Calculated properties

With DFT-PBEsol, we obtain for the (100) surface of orthorhombic YFeO3 in Pnma (5.5 Å film) a magnetic moment of 0.68 μB/atom.

With DFT-HSE06, we obtain for Ti2AgAu3Ga2 in P4mm a magnetic moment of 0.30 μB/atom.

With DFT-PBEsol, we obtain for LaCoNiP2 in I-4m2 a magnetic moment of 0.22 μB/atom.

Calculations on MnSe in P63/mmc with HISS (remark: not the ground state) yield a magnetic moment of 2.50 μB/atom.

Calculations on a (110)-oriented film of Fe4Ir (~9 Å thick ({310} of the parent cubic lattice), outermost Fe replaced by Mn) with DFT-PBEsol yield a magnetic moment of 2.32 μB/atom.

Calculations on a (10-11)-oriented film of VSn (approx. thickness 8 Å, In instead of the outermost Sn) with DFT-r2SCAN (remark: doubtful) yield a magnetic moment of 0.06 μB/atom.

Calculations on the LaCoGeN (100) surface in P4/nmm (3.8 Å thick film) with HISS yield a magnetic moment of 0.45 μB/atom.

With DFT-HSE06, we obtain for CoPt3Cu4 in P-1 a magnetic moment of 0.30 μB/atom.

With DFT-HSE06, we obtain for MnSnSb2O8 in Cmmm (remark: not the ground state) a magnetic moment of 0.42 μB/atom.

With DFT-PBEsol, we obtain for the Ni3Fe (0001) surface in P63/mmc (4.0 Å thick film) (remark: doubtful) a magnetic moment of 1.17 μB/atom.

Calculations on CoPdNi4 in C2/m with HSEsol yield a magnetic moment of 0.97 μB/atom.

With DFT-r2SCAN, we obtain for Co2VGe2 in I4/mmm a magnetic moment of 0.60 μB/atom.

Calculations on the (010) surface of PdNi3 in C2/m (7.7 Å film) with DFT-r2SCAN yield a magnetic moment of 0.69 μB/atom.

Calculations on the Ni8Sb (100) surface in I4/mmm (11.3 Å thick film) with vdW-DF-C09 yield a magnetic moment of 0.30 μB/atom.

With DFT-HSE06, we obtain for the CoPt5 (010) surface in Cmmm (11.6 Å thick film) a magnetic moment of 0.58 μB/atom.

Calculations on the AmCl3 (10-10) surface in P63/m (12.7 Å thick film) with DFT-r2SCAN yield a magnetic moment of 1.50 μB/atom.